Calculated properties

PbTiO2Se (P4/mmm) was studied in SevenNet-0 (machine-learned potential), where its incompressibility equals 117 GPa.
Bi7AsSe4 (P3m1) (shear strain of +3% between the [1-100] and [0001] directions) was studied in PBE+D4, where its theoretical band-gap energy equals 0.0 eV.
WMo2 (P-3m1) (-1% isotropic strain within the (0001) plane) was studied in LDA, where its volume equals 15 A^3/atom.
AlB2N3 (Cm) (+2% uniaxial strain along [001]) was studied in PBE, where its theoretical band-gap energy equals 2.8 eV.